First-principles data

crystal	system	method	remark	infrared intensity (per cell, summed over both in-plane directions) [km/mol]
α-cristobalite SiO2(101) with 4.9 single silanols per nm²	band of the O-H stretch of weakly hydrogen-bonded OH bonded to Hf (one mode per cell) at the reacting site after the step O-Hf(C5H5)(NMe2)(OH)* + H2O → O-Hf(C5H5)(OH)2* + HNMe2 (earlier: HfCp(NMe2)3 binds at O-H and loses NMe2 as HNMe2, then H2O replaces the grafted group's NMe2 with OH, releasing HNMe2), 1.6 nm² cell	PBEsol	not checked against measurements; the product may have lower forms; rough, from few k-points	370